Computed values

MACE-MPA-0 (machine-learned potential) run on monoclinic Pd8BaP2 in C2/m finished: formation energy = -0.53 eV atom⁻¹
PET-OMat-S (machine-learned potential) run on monoclinic Rh2Mn2Ba2As3P in C2 finished: formation energy = -0.76 eV atom⁻¹
r2SCAN run on trigonal Nb4Sr5O15 in P-3m1 finished: formation energy = -3.25 eV atom⁻¹
PBEsol run on CsKLi2TiSe4 in P2 finished: formation energy = -1.27 eV atom⁻¹
PBEsol run on RuAlGa in Fdd2 finished: formation energy = -0.58 eV atom⁻¹
PET-OMAD-S (machine-learned potential) run on tetragonal ordered NbW0.8Mo0.2 in P4/mmm finished: formation energy = -0.04 eV atom⁻¹
PBEsol run on orthorhombic Bi3Cu4Sr4Sb in Imm2 finished: formation energy = -0.58 eV atom⁻¹
MS2 run on monoclinic Sn3Nb2S6Se4 in Cm (remark: doubtful: it includes the strain energy of another functional's geometry) finished: formation energy = -0.60 eV atom⁻¹
HSE06 run on hexagonal Nb3Ti3GeSi2 in P-62m finished: formation energy = -0.74 eV atom⁻¹
r2SCAN run on PbHgSn2Se4 in Cccm finished: formation energy = -0.39 eV atom⁻¹
PBEsol run on orthorhombic Ir5Cr in Cmmm finished: formation energy = -0.14 eV atom⁻¹
PET-OMat-S+D3(BJ) (machine-learned potential) run on monoclinic Mo2WSe4Te2 in Cm finished: formation energy = -0.48 eV atom⁻¹
LDA run on tetragonal Ga2SiTe in I-42d (remark: doubtful: it includes the strain energy of another functional's geometry) finished: formation energy = -0.11 eV atom⁻¹
MS-B86bl run on monoclinic ZrTeS4 in C2/m, nanosheet, 1 layer (remark: doubtful: it includes the strain energy of another functional's geometry) finished: formation energy = -0.72 eV atom⁻¹
r2SCAN run on monoclinic SnZrS2Te2 in Pm, nanosheet, 1 layer (remark: doubtful: it includes the strain energy of another functional's geometry) finished: formation energy = -0.81 eV atom⁻¹
HSE06 run on tetragonal In2NiCo5 in I4/mmm (remark: doubtful: it includes the strain energy of another functional's geometry) finished: formation energy = 0.01 eV atom⁻¹